* trigonal La₂O₂Se (011̄1)/orthorhombic Cu₂MgSiS₄ (110): r2SCAN+rVV10 work of separation per unit area 0.68 J m⁻², shortest interfacial contact distance 1.93 angstrom, interface dipole -0.92 eV
* Ga₂AsSb (110) covered by TiN: r2SCAN with HSE06 band edges (remark: this method failed a lab check: a barrier's change between two contacts on one III–V crystal; this method failed a lab check: a barrier's change between two nitrides or other such compounds on Si or Ge) Ec − EF at the interface 0.01 eV, EF − Ev at the interface 0.41 eV
* CuZn (110) on a TiSi (110) substrate: r2SCAN+rVV10 interface separation energy 2.44 J m⁻², min(W_sep, 2γ_metal) 2.44 J m⁻², contact angle 59 degrees, interfacial distance 1.77 angstrom
* F as an interstitial at the interface of SiO2 on Si(001), rough model, 1.69×10¹⁴ per cm²: HSE (remark: another sort of site lies lower; a lone dopant may differ; an idealized interface; this method failed its lab check) segregation energy relative to bulk silicon -1.74 eV, dopant-induced potential step at the SiO₂/Si interface (positive when SiO₂ bands rise relative to Si) -0.25 eV
* Re (0001) on a CaF₂ (110) substrate: r2SCAN+rVV10 interfacial distance 2.35 angstrom
* GaN channel with an a-Si₀.₇B₀.₃O₁.₈₅ dielectric: r2SCAN with hybrid band edges (remark: a learned potential made the glass) barrier height for holes going from the semiconductor to the insulator 2.833 eV
* cubic TiN (100)/rhombohedral Al₄C₃ (0001): r2SCAN+rVV10 shortest interfacial contact distance 2.06 angstrom, interface dipole -0.22 eV
* TiSi₂ (111) [Fddd] contact to tetragonal AlGaAs₂ (100) [zincblende (110)]: r2SCAN+rVV10 with HSE06 band edges (remark: this method failed a lab check: a barrier's change between two metals on one substrate) Ec − EF at the interface 0.61 eV, EF − Ev at the interface 1.14 eV
* CdS (101̄0) covered by Dy: r2SCAN with HSE06 band edges (remark: this method failed a lab check: a barrier's change between two contacts on one III–V crystal; this method failed a lab check: a barrier's change between two nitrides or other such compounds on Si or Ge; 4f levels left out) Ec − EF at the interface 0.16 eV, EF − Ev at the interface 2.01 eV
* rhombohedral Bi₄Se₃ (0001)/cubic Nb₃Al₂C (100): r2SCAN+rVV10 work of separation per unit area 1.77 J m⁻², shortest interfacial contact distance 2.40 angstrom, Φ(film) − Φ(substrate) 0.73 eV
* NaTaO₃/PbGeO₃ grown on LaAlO₃(001): a dielectric-dependent hybrid+SOC barrier height for holes going from the first layer to the second layer -1.384 eV, calculated band gap of the first layer 4.474 eV, calculated band gap of the second layer 0.870 eV
* diamond (110) covered by TiAl₃: r²SCAN interfacial energy 3.39 J m⁻²
* InGaAs₂ channel with an a-B₂O₃ dielectric: r²SCAN (remark: a learned potential made the glass; this method failed its lab check) gate dielectric density 1.553 g/cm3, ion-clamped dielectric constant of the insulator 1.930
* Be(0001) on B-ended MgB2(0001) (aluminium diboride structure): r2SCAN+rVV10 interface separation energy 4.31 J m⁻², min(W_sep, 2γ_metal) 3.99 J m⁻², contact angle 0 degrees, interfacial distance 1.54 angstrom
* cubic La₂Hf₂O₇ (110)/TiO₂ (100) [P4₂/mnm]: r2SCAN+rVV10 work of separation per unit area 0.98 J m⁻², shortest interfacial contact distance 1.80 angstrom, interface dipole -1.80 eV
* AgAl gate on a-Al₂O₃: r²SCAN (remark: a learned potential made the glass) vacuum WF of the gate electrode with the dielectric removed 4.212 eV, work of separation with slabs frozen at the interface geometry 1.310 J m⁻²
* BAs (110) covered by NbO: r2SCAN with HSE06 band edges (remark: this method failed its lab check) Ec − EF at the interface 1.63 eV, EF − Ev at the interface 0.13 eV
* LuAgP₂Se₆ (2L): r2SCAN+rVV10 (remark: this method failed a lab check: work of separation) separation energy per unit area 0.255 J m⁻²
* diamond (110) covered by RhSn: r²SCAN interfacial energy 4.43 J m⁻²
* orthorhombic Cu₃Sn (001)/trigonal SnSe₂ (0001): r2SCAN+rVV10 (remark: this method failed a lab check: work of separation) work of separation per unit area 0.49 J m⁻²
* Cl interstitial at the NiSi₀.₅Ge₀.₅(101̄)/Si₀.₅Ge₀.₅(111) interface, impurity sheet density 1.88×10¹⁴ cm⁻²: r²SCAN (remark: an idealized interface; this method failed its lab check) ΔE (main interface site → interstitial site in bulk Si₀.₅Ge₀.₅) 2.26 eV, interfacial interstitial energy relative to the main interface site 0.00 eV, ΔE (main interface site → interstitial site in bulk NiSi₀.₅Ge₀.₅) 3.81 eV
* SiGe (110) covered by ErH₂: r²SCAN interfacial energy 0.58 J m⁻²
* InAsP (P content 37.5%)/In₀.₈₁₂₅Al₀.₁₈₇₅As₀.₉₃₇₅P₀.₀₆₂₅ grown on InAs(001): HSE06+SOC barrier height for electrons going from the first layer to the second layer 0.091 eV, barrier height for holes going from the first layer to the second layer -0.023 eV, calculated band gap of the first layer 0.558 eV, calculated band gap of the second layer 0.625 eV
* orthorhombic Ba₃GeO (010)/trigonal Nd₂O₂S (011̄1) junction: r2SCAN+rVV10 with HSE06 band edges (remark: 4f levels left out) barrier height for holes going from the film to the substrate 3.16 eV, barrier height for electrons going from the substrate to the film -0.16 eV